Calculated properties

PBEsol on r2SCAN+rVV10 geometries predicts that a polar o-phase (Pca21) Hf0.5Zr0.5O2 (001) film with 2 layers of metal ions and vacuum on both sides (P ∥ c, alternating Hf/Zr planes, 2 H2O(ads) per face and 1 H⁺ moved (P+ face → P− face) per 26 Å²) (remark: not checked against measurements; sensitive to the arrangement of H) has a vacuum level at the polarization's positive face minus that at its negative face of -0.18 eV.
PBEsol on r2SCAN+rVV10 geometries predicts that a polar o-phase (Pca21) HfO2 (101) film with 8 layers of metal ions and vacuum on both sides (biaxially strained by +1.5%, positive and negative faces capped with OH⁻ and H⁺ respectively, 1 of each per 37 Å² cell, polar axis [001]) (remark: not checked against measurements; sensitive to the arrangement of H) has a vacuum level at the polarization's positive face minus that at its negative face of 1.45 eV.
r2SCAN+rVV10 predicts that a polar o-phase (Pca21) ZrO2 (011) film with 8 layers of metal ions and vacuum on both sides (polar axis [001], HF-covered surfaces (3 HF/38 Å² each)) (remark: not checked against measurements; sensitive to the arrangement of H) has a vacuum level at the polarization's positive face minus that at its negative face of -1.36 eV.
r2SCAN+rVV10 gives a wurtzite GaN (0001) slab model (space group P63mc, 6 cation layers, no substrate) (cell: 2×2, cell area: 35 Å², adsorbates per cell: 3 × (F⁻ on positive face + H⁺ on negative face)) (remark: not checked against measurements; sensitive to the arrangement of H) a vacuum level at the polarization's positive face minus that at its negative face of 3.37 eV.
HSE06 on r2SCAN+rVV10 geometries predicts that a free-standing (0001) film of 4 cation layers cut from wurtzite (P63mc) AlN (2×2 cell, with 3 × (OH⁻ added on the positive face and H⁺ added on the negative face) per 33 Å² cell) (remark: not checked against measurements; sensitive to the arrangement of H) has a vacuum level at the polarization's positive face minus that at its negative face of 1.21 eV.